First-principles data

Within SevenNet-0 (machine-learned potential), monoclinic Hf2Zr2TiWN6 [#5] is found to have a highest zone-centre vibration of the computed cell of 476.5 cm⁻¹ and an energy of mixing from HfZrTiN3 and HfZrWN3 in the Imm2 structure of 3.712 meV/atom.
triclinic InGa2Al3As2P4 [#1] was studied in GFN1-xTB (tight binding), where its highest zone-centre vibration of the computed cell equals 395.7 cm⁻¹ and its energy of mixing from InGa2Al3P6 and InGa2Al3As6 in the Cm structure equals -22.08 meV/atom.
Within r2SCAN, rock-salt ScN [Fm-3m] is found to have a highest zone-centre vibration of the computed cell of 550.1 cm⁻¹.
hexagonal Sr2Cl3I [#187] was studied in PET-OMAD-S (machine-learned potential), where its highest zone-centre vibration of the computed cell equals 261.4 cm⁻¹.
Within MACE-MPA-0 (machine-learned potential), orthorhombic CsK2RbN2O16Br2 [#21] is found to have a highest zone-centre vibration of the computed cell of 855.7 cm⁻¹.
monoclinic Zn2SiGeN4 [#4] was studied in r2SCAN, where its highest zone-centre vibration of the computed cell equals 873.2 cm⁻¹ and its energy of mixing from ZnGeN2 and ZnSiN2 in the P21/c structure equals 2.534 meV/atom.
diamond cubic Si [#227] was studied in r2SCAN, where its highest zone-centre vibration of the computed cell equals 518.2 cm⁻¹.
Within PBE+D3(BJ), trigonal Ca3PbI8 [#164] is found to have a highest zone-centre vibration of the computed cell of 209.6 cm⁻¹ and an energy of mixing from PbI2 and CaI2 in the P-3m1 structure of 0.780 meV/atom.
tetragonal Al5In2GaAs8 [#119] was studied in GFN1-xTB (tight binding), where its highest zone-centre vibration of the computed cell equals 376.1 cm⁻¹ and its energy of mixing from InGa3As4 and Al3InAs4 in the P-43m structure equals -16.67 meV/atom.
CaI2 [P-3m1] was studied in PET-MAD-S 1.6+D3(BJ) (machine-learned potential), where its highest zone-centre vibration of the computed cell equals 217.9 cm⁻¹.
Within PBEsol, GaIn3O6 [R3] is found to have a highest zone-centre vibration of the computed cell of 607.9 cm⁻¹.
tetragonal Be2TeSe [#115] was studied in PBEsol, where its highest zone-centre vibration of the computed cell equals 592.4 cm⁻¹ and its energy of mixing from BeTe and BeSe in the F-43m structure equals 37.66 meV/atom.
trigonal GeSn2SiO8 [#143] was studied in MACE-MPA-0+D3(BJ) (machine-learned potential), where its highest zone-centre vibration of the computed cell equals 1037 cm⁻¹.
antifluorite Na2O was studied in PBE, where its highest zone-centre vibration of the computed cell equals 343.6 cm⁻¹.
Within PBEsol, MgCd3O4 [Pm-3m] is found to have a highest zone-centre vibration of the computed cell of 429.5 cm⁻¹.
monoclinic Cu3Al2InO6 [#12] was studied in r2SCAN, where its highest zone-centre vibration of the computed cell equals 743.7 cm⁻¹ and its energy of mixing from CuInO2 and CuAlO2 in the R-3m structure equals 43.16 meV/atom.